Calculated properties

Task: estimate the MACE-MPA-0 (machine-learned potential) result for Ag2TaNbO6 (space group R3).
Answer: bulk modulus B 124 GPa